Crystal  Symmetry  Case  Method  Remark  Result
BOC(CH₃)(CHC(CH₃)(O))(a) fragmentation to acac(a) + B(a) on (100)-oriented rhodium  -  acac: acetylacetonate  rev-vdW-DF2  -  B-O distance in the transition state (breaking bond) 2.08 Å; magnitude of the transition state's imaginary frequency (rigid slab) 247 cm-1; net Bader charge on the adsorbate in the transition state -0.39 e; zero-point correction to the forward barrier -0.04 eV
amorphous Ga-Zn oxide (Ga:Zn = 5:1)  -  Ga atom (bonded to 4 O; 3.76 Å from the defect) at an O vacancy with two H 2.7 and 4.2 Å away (charge +2; as one H on metal and a hydroxyl; the missing O was bonded to 3 Ga; the metals nearest to the vacant site are Ga at 2.0 Å, Ga at 2.1 Å, Ga at 2.4 Å, Ga at 2.8 Å and Ga at 3.4 Å)  DFT (r2SCAN)  such values missed their lab check; a learned potential made the glass  quadrupole coupling C_Q of ⁷¹Ga -8.7 MHz; field-gradient asymmetry η 0.89
bare (111) surface of cubic bixbyite In₂O₃  -  etch step Br2(g) → Br (on 1 O) + Br (on 2 In) (Br2 breaking its Br-Br bond), 1.78 nm² slab model  transition-state theory on rev-vdW-DF2//r2SCAN+rVV10  not checked against measurements; a barrierless path may exist; a lower path may exist  log10 of the rate constant of crossing the barrier in s⁻¹ (from the adsorbed state, 25 °C) 8.9; log10 of the rate constant of crossing the barrier in s⁻¹ (from the adsorbed state, 250 °C) 10.4; log10 of the rate constant of crossing the barrier in s⁻¹ (from the adsorbed state, 600 °C) 11.2
the gas-phase ligand exchange BHCl2 + SiH4 → BH2Cl + SiH3Cl  -  -  transition-state theory with Eckart tunneling on CCSD(T)//ωB97X-D3(BJ)  not checked against measurements  log10 of the rate constant in cm³ molecule⁻¹ s⁻¹ (100 °C, high-pressure limit) -26.5; log10 of the rate constant in cm³ molecule⁻¹ s⁻¹ (200 °C, high-pressure limit) -23.7; log10 of the rate constant in cm³ molecule⁻¹ s⁻¹ (300 °C, high-pressure limit) -21.8; log10 of the rate constant in cm³ molecule⁻¹ s⁻¹ (400 °C, high-pressure limit) -20.4
monoclinic HfO₂  P2₁/c, #14  complex of a substitutional Si impurity at the Hf site and a substitutional Sc impurity at the Hf site, charge 0, spin 1/2, about C1 symmetry, nucleus: Sc with 6 O at 2.05 to 2.27 Å, part of the defect, 3.04 Å from the atom with the most spin  hybrid DFT (HSE06)  transition-metal guests' couplings missed their lab check; a lower, rearranged state exists  principal ⁴⁵Sc hyperfine value (smallest in size) -0.36 MHz; principal ⁴⁵Sc hyperfine value (middle in size) -0.51 MHz; principal ⁴⁵Sc hyperfine value (largest in size) 1.94 MHz; core-polarization part of the isotropic ⁴⁵Sc hyperfine coupling 0.00 MHz
alpha-Al₂O₃  R3̄c, #167  substitutional Sc impurity at the Al site, total magnetization (μB): 1 for q = +1, 0 for q = 0  HISS  -  mass-weighted displacement ΔQ between the charge states (+1/0) 1.98 amu^½ Å; largest displacement of an atom between the charge states (+1/0) 0.23 Å
2H-MoSe₂:V (P63/mmc, [V] = 6.7×10²⁰ cm⁻³, 4.17% of Mo sites)  -  neutral dopants periodically arranged in the layered bulk, cell fixed to the undoped r2SCAN+rVV10 one, spin-orbit interaction omitted  HSE06 on r2SCAN+rVV10 geometries  not checked against measurements  energy of the conduction valley at 0.25 of the way from K to H relative to the band edge (undoped host) 0.170 eV; change on doping in the energy of the conduction valley at 0.25 of the way from K to H relative to the band edge -0.026 eV; depth of the valence valley at K below the valence band edge (undoped host) 0.272 eV; change on doping in the depth of the valence valley at K below the valence band edge -0.031 eV
zinc-blende GaAs  F-43m  Mg on Ga's site next to Si on Ga's site, charge 0, atom: Mg with 4 As at 2.53 to 2.57 Å, part of the defect  DFT (r2SCAN)  -  Bader charge of Mg (ground state) 1.53 e
beta-Si₃N₄  -  substitutional Tc impurity at the Si site, total magnetization (μB): 1 for q = +2, 2 for q = +1  DFT (r2SCAN)  one charge would lose its carrier to a band; such values missed their lab check  effective phonon energy (charge +2, along the +2/+1 configuration coordinate) 40 meV; relaxation energy (charge +1, from the geometry of charge +2) 0.63 eV; Huang Rhys factor (charge +1, from the geometry of charge +2) 12; effective phonon energy (charge +1, along the +2/+1 configuration coordinate) 42 meV; emission width at 0 K (electron capture at charge +2) 0.50 eV
first intermediate in the aqueous cleavage of the Ge-O bond of Ge(OH)F2-OSiH3 (a cluster model of SiGe's oxide) by acid hydrolysis with H3O⁺  -  3 further explicit waters, etchant at 1 mol/L, associative path; at this point: adduct  ωB97M-V/SMD//B3LYP-D4  -  Ge-O Wiberg bond order (bond to the leaving group) 0.74; intrinsic atomic orbital charge on the central Ge 1.86 e; intrinsic atomic orbital charge on the leaving O -0.98 e
cleavage of the Si-H bond of Si(GeH₃)₃-H (a cluster model of SiGe) by HF with H₃O⁺ in aqueous solution  -  explicit solvation by 3 extra waters, 1 molar etchant in preassociated form, direct channel, not via an adduct  r2SCAN-D4/SMD//B3LYP-D4  this method missed its lab check  Gibbs energy barrier at 25 °C (largest rise from the reactants or any minimum reached first) 99.2 kJ/mol; log10 of the Eyring rate per bond in s⁻¹ (25 °C, 1 mol/L of preassociated etchant) -4.6
polar o-ZrO₂ co-doped on the cation sublattice with Sr (3.12%) and Ta (6.25%)  -  stress-free, single Zr₂₉Ta₂SrO₆₄ special quasirandom structure, collective polarization reversal through the nonpolar tetragonal intermediate  r2SCAN+rVV10  this method missed its lab check; real films switch at far lower fields  intrinsic coercive field from the path's steepest slope (forward) 11.3 MV/cm; intrinsic coercive field from the path's steepest slope (backward) 10.3 MV/cm
first intermediate in the aqueous cleavage of the Si-N bond of Si(NHSiH3)(OH)2-NHSiH3 (a cluster model of silicon nitride) by two HF  -  3 further explicit waters, etchant at 1 mol/L, its parts already together, associative path; at this point: adduct  B3LYP-D4/C-PCM  -  Si-N distance (bond to the leaving group) 1.724 Å; Si-F distance (new bond) 1.705 Å; angle between the new bond and the bond to the leaving group 91 degrees
anatase TiO₂ co-doped with 2 Y and 1 Mo on Ti sites per 16 formula units  -  space group P1, fully optimized lattice, most stable atomic arrangement found  DD-PBE0 on r2SCAN+rVV10 geometries  not checked against measurements  computed band gap 3.48 eV
GaN  F4̄3m, #216  (110) slab, 19.1 Å thick slab, relaxed (1×1) surface cell, cleaved between planes 1.59 Å apart, both surfaces terminated by Ga and N  DFT (r2SCAN)  may be a surface state  depth of the highest filled level below the vacuum level 5.92 eV
gaseous AlH(NMe2)2  -  name: bis(dimethylamido)hydridoaluminium  G0W0@ωB97X-D3(BJ)//ωB97X-D3(BJ)  not checked against measurements  binding energy of occupied level 14 (counted from the highest, with levels of like energy grouped) 20.1 eV; binding energy of occupied level 15 (counted from the highest, with levels of like energy grouped) 22.8 eV; binding energy of occupied level 16 (counted from the highest, with levels of like energy grouped) 27.3 eV
amorphous InGaZnO_x (In/Ga/Zn molar ratio 3/1/1)  -  O atom (bonded to 4 In; 3.45 Å from the defect) at an O vacancy (charge 0; the missing O was bonded to 2 In and 2 Zn; nearest metals Zn at 1.4 Å, Zn at 1.5 Å, In at 2.4 Å, In at 2.6 Å and Zn at 3.6 Å)  LAK on r2SCAN geometries  such values missed their lab check; a learned potential made the glass  quadrupole coupling C_Q of ¹⁷O 3.50 MHz
cleavage of the Si–O bond by aqueous F⁻ in the Si(OSiH₃)F₂-OSiH₃ cluster model of SiO₂  -  with 6 extra explicit water molecules and 1 M etchant, via an associative route  ωB97M-V/SMD//B3LYP-D4  this method missed its lab check  Gibbs energy of the reactant complex relative to the separated reactants (25 °C) 11.4 kJ/mol; Gibbs energy of the first intermediate relative to the separated reactants (adduct, 25 °C) -18.1 kJ/mol; Gibbs energy of the second transition state relative to the separated reactants (Si-O forms, 25 °C) 8.6 kJ/mol; Gibbs energy of the second intermediate relative to the separated reactants (adduct, 25 °C) -6.0 kJ/mol; Gibbs energy of the third transition state relative to the separated reactants (2 H transfers, 25 °C) 26.7 kJ/mol; Gibbs energy of the third intermediate relative to the separated reactants (adduct, 25 °C) 16.3 kJ/mol
V_Al defect in the interface region of Al₂O₃ on Al₀.₂₅Ga₀.₇₅N(0001)  -  3.4 Å inside Al₀.₂₅Ga₀.₇₅N from its Ga-polar (0001) interface with Al₂O₃ (interface 1), bonded to 4 N  DFT (r2SCAN)  one site in one model; a metastable level in HSE06; the defect moves or rebonds away from this site; the same calculation in HSE06 missed its lab check  transition level above valence band of Al0.25Ga0.75N (+3/+2) 0.52 eV
Pt₂Al₃  P3̄m1, #164  N at a vacancy of Pt near Pt on Al's site, on one Al 2d site  RPBE  not checked against measurements; a lower pair with a displaced host atom isn't counted  formation energy relative to that of N's most stable site (extreme Pt-rich limit, where a native defect costs no energy) 0.18 eV; formation energy relative to that of N's most stable site (extreme Al-rich limit, where a native defect costs no energy) 3.54 eV; formation energy relative to that of N's most stable site (chemical potentials midway between their two extremes) 1.59 eV
Be-Zr codoped zincblende AlN with 8.33% and 8.33% of the cations replaced, respectively  -  fully relaxed Al₄₀Be₄Zr₄N₄₈ supercell, one special quasi-random structure  r2SCAN+rVV10  -  effective coordination number of N 3.9; mean bond length of N 1.898 Å
isolated Y atom on TiN(111) capped with a complete layer of O on the lattice sites of the next N layer  -  -  transition-state theory on RPBE with r2SCAN+rVV10's prefactor  the same calculation in r2SCAN+rVV10 missed its lab check on barriers; an idealized termination  rate per path of hopping in the easiest direction (25 °C) 0.13 s⁻¹; rate per path of hopping in the easiest direction (100 °C) 74 s⁻¹; rate per path of hopping in the easiest direction (250 °C) 100000 s⁻¹; rate per path of hopping in the easiest direction (400 °C) 5.4e+06 s⁻¹
monoclinic ZrO₂  P2₁/c, #14  substitutional Li impurity at the Zr site, charge -2, spin 1/2, about C1 symmetry, nucleus: Li with 5 O at 1.93 to 2.29 Å, part of the defect, 2.18 Å from the atom with the most spin  r2SCAN on HSE06 geometries  this charge is never the stable one  isotropic ⁷Li hyperfine coupling a -2.66 MHz; axial ⁷Li hyperfine coupling b (A∥ = a + 2b) 2.01 MHz; quadrupole coupling eQVzz/h of ⁷Li -0.08 MHz; net spin on the atom (in its Voronoi cell) -0.004 electrons
amorphous In-Ga-Zn oxide (In:Ga:Zn = 3:1:2)  -  O atom (bonded to 3 In and 1 Zn; 2.50 Å from the defect) at an O vacancy holding two H (charge +2; as one H on metal and a hydroxyl; the missing O was bonded to 1 In and 2 Zn; nearest metals Zn at 1.9 Å, Zn at 2.0 Å, In at 2.1 Å, In at 3.3 Å and Ga at 3.4 Å)  LAK on r2SCAN geometries  such values missed their lab check; a learned potential made the glass  quadrupole coupling C_Q of ¹⁷O 2.64 MHz